Simulation summary

Within RPBE, OH on an initially clean (100) surface of TaC (0.78 intact molecules per nm²) (remark: the same calculation in r2SCAN+rVV10 missed its lab check) is found to have an adsorption energy E_ads (negative = exothermic) of -3.66 eV.